At the r2SCAN level, a neutral v<sub>Al</sub> center in rhombohedral Al<sub>4</sub>NiYGe<sub>2</sub> [R-3m] (Al-rich chemical potential, lattice site 6c, frac. coords. [0, 0, 0.42]) shows a formation enthalpy of 2.6 eV.